DFT results

According to HSE06, monoclinic Na₃CrH₆ (No. 12) ((001) plane strained biaxially by -0.5%) has a strong-absorption onset (α = 10 μm⁻¹) of 5.339 eV, a R(589 nm) of 7.958 %, an index of refraction at 589 nm of 1.786, an extinction coefficient κ (λ = 589 nm) of 0.000, an index of refraction at 193 nm of 2.027 and an extinction coefficient κ (λ = 193 nm) of 1.252. At the mBJ level, hexagonal PbSiTeO₆ (No. 188) shows a hole effective mass (harmonic mean over directions) of 0.746 m_0. At the r2SCAN level, rhombohedral LuRhH₆ (No. 166) shows an average volume per atom of 7.9 Å^3/atom. According to PET-MAD-S 1.6 (machine-learned potential), monoclinic ZnPtAg₃ (No. 8) (remark: without LO-TO splitting) has a highest-frequency Γ mode without LO–TO splitting of 178 cm-1. At the PBEsol level, tetragonal Sr₂Ca₂Sb₂S (No. 139) (sheared by +6.75% between the [001] and [110] axes) shows an electron effective mass m* of 0.24 m_0. According to r2SCAN, monoclinic BeCuGaSe₃ (No. 9) ((001) plane strained biaxially by +0.5%) (remark: doubtful) has a hole effective mass (harmonic mean over directions) of 0.443 m_0. According to r2SCAN, orthorhombic Ag₂HgGeSe₄ (No. 31) ((001) plane strained biaxially by -1%) has a longest Hg–X distance (X = first-shell neighbor) of 2.723 Å and an out-of-plane strain normal to (001) of 0.877 %. According to MS0, hexagonal Sc₃RuCoGa₄ (No. 174) (-2.4% (0001) biaxial strain, out-of-plane dimension fixed) has a mean density of states in a window of roughly ±0.2 eV centred on EF of 0.513 states/eV per atom.